Ge substitutional at the Mo site of freestanding single-layer 2H-MoS2 / HSE06 (remark: not checked against measurements) / formation energy when neutral (from diamond-structure Ge and bcc Mo): 5.69 eV